First-principles data

Within r2SCAN meta-GGA, CeMg2Si2-type BaPd$_2$As$_2$ is found to have a volume per atom of 22 Å³/atom. high-temperature tetragonal NbPO$_5$ was studied in GGA-PBE, where its hole effective mass (harmonic mean over directions) equals 2.132 m_0. Within PBEsol0, In substituting for Mg (site 3 of 4) in Ca2Mg4AsBi3 (P3m1) (8.33% In) (remark: doubtful: the moment doesn't fit the electron count, so bands are partly filled on this k-mesh) is found to have a calculated largest spacing between adjacent energy levels near the Fermi level of 0.624 eV, a calculated energy separation between the highest filled and lowest empty states of 0.000 eV, a total magnetic moment per cell of 0.502 μB and a maximum site-projected spin moment of 0.090 μB. A Ru atom occupying a Fe lattice site (Ru$_{Fe}$) in Heusler Co$_2$FeSi (1 in 8) was studied in r2SCAN meta-GGA (remark: doubtful), where its density of states within about 0.4 eV of the Fermi energy equals 0.314 states/eV per atom and its spin polarization around the Fermi energy equals -7.46 %. An ultrathin sheet of WS$_2$ was studied in GGA-PBE, where its CBM depth below vacuum equals 3.9 eV. Within GGA-PBE, the (001) facet of TiN (8.5 Å film) is found to have a vacuum work function of 2.8 eV. As measured, TiN (Fm-3m) has a work function of 4.6 eV. α-LiAlO$_2$ was studied in PBE0@PBE, where its calculated band gap equals 9.0 eV. Within SevenNet-l3i5+D3(BJ) (machine-learned potential), a Br atom occupying an I lattice site (Br$_{I}$) in PbFCl-type BaFI (1 in 8) is found to have an energy of substitution of -0.5 eV. Te substituting for Br in KBr (R-3m) (under -2.4% of biaxial strain in the (111) plane, 1 in 16) was studied in PBE+D3 (remark: doubtful: it includes the strain energy of another functional's geometry), where its energy of substitution equals 3.9 eV. Within HSE06@PBE, the (11$\bar{2}$0) facet of trigonal ordered Mg$_{0.5}$Zn$_{0.5}$O (P3m1) (4.9 Å film) is found to have an ionization energy of 7.1 eV. Within GGA-PBEsol, monoclinic AuAl (P2$_1$/m) is found to have a density of states within about 0.4 eV of the Fermi energy of 0.260 states/eV per atom. Within PW91, the (100) surface of HfZrO4 (P21) (10.1 Å film) is found to have an ionization energy of 7.1 eV. A Cl atom occupying an O lattice site (Cl$_{O}$) (site 1 of 2) in rhombohedral YScO$_3$ (R32) (1 in 18) was studied in r2SCAN meta-GGA, where its unit-cell edge length a equals 5.637 angstrom, its unit-cell parameter c equals 14.89 angstrom, its average nearest-neighbor distance at the 4-coordinate dopant site equals 2.643 angstrom and its volume change per atom equals 3.974 %. Within r2SCAN meta-GGA, a neutral Si vacancy (next to 2 Ge and 2 Sn) in SnGeSi4 (P21) (24-atom cell) is found to have a mean outward NN displacement Δr around the defect of -0.182 angstrom and a largest host-atom relaxation distance of 0.391 angstrom. trigonal HgZn$_2$S$_2$Se (P3m1) was studied in PBEsol0, where its calculated largest spacing between adjacent energy levels near the Fermi level equals 1.107 eV and its calculated energy separation between the highest filled and lowest empty states equals 1.107 eV. Within PBE+D3(BJ), orthorhombic CuTeBr (Fddd) is found to have a unit-cell edge length a of 4.992 angstrom, a lattice parameter b of 22.29 angstrom, a unit-cell parameter c of 22.63 angstrom, a density ρ of 5.719 g/cm³, a mean distance to the closest neighbouring atom of 2.505 angstrom and a mean interlayer distance of 5.572 angstrom.